Calculated properties

formula & space group & functional & remark & formation energy per atom [eV per atom] \\
\hline
Al3GaN2AsSb & Pmm2, no. 25 & SCAN & doubtful: it includes the strain energy of another functional's geometry & -0.54 \\
CaPdAg & Imma, no. 74 & rev-vdW-DF2 & doubtful: it includes the strain energy of another functional's geometry & -0.53 \\